First-principles data

hexagonal As3BCa2Th3 in P63/mcm, no. 193; r2SCAN meta-GGA; magnetic moment: 0.00 μB/atom